Computed values

We ran DFT (r2SCAN) on Ni9CuZn2 (P4/mmm) and found that its C_abs/V of a small sphere in water (400–700 nm) is 19 μm²/μm³ and its C_abs/V of a small sphere in water (700–1350 nm) is 3.7 μm²/μm³. When ScCuSn2 (No. 63) is calculated with DFT (r2SCAN), the C_abs/V of a small sphere in water (400–700 nm) is 14 μm²/μm³ and the C_abs/V of a small sphere in water (700–1350 nm) is 4.0 μm²/μm³.